r2SCAN ΔSCF on r2SCAN+rVV10 geometries predicts that a surface N atom (bonded to 2 Si, and to Sn of the adsorbate; 0.1 Å below the adsorbate-free surface's top heavy atom) beside intact adsorbed Sn(NMe2)4 on bare (0001) face of beta-Si₃N₄ (adsorbed at a surface density of 0.67 × 10¹⁴ per cm²) (remark: its lab check passed, but had no case like this; the surface is metastable, as it has a lower form) has a core-level N 1s binding energy (from the vacuum level of the adsorbate-free surface, calibrated to one measured line) of 402.87 eV, a core-level N 1s binding-energy shift (relative to the substrate's own line) of 0.23 eV, an initial-state part of the N 1s shift (relative to the substrate's own line) of 0.71 eV and a final-state (screening) part of the N 1s shift (relative to the substrate's own line) of -0.48 eV.